Calculated properties

| Crystal | Space group | Functional | Remark | Top optical phonon [cm-1] |
|---|---|---|---|---|
| In5P4As | I-4 | PET-OMat-S (machine-learned potential) | without LO-TO splitting | 319 |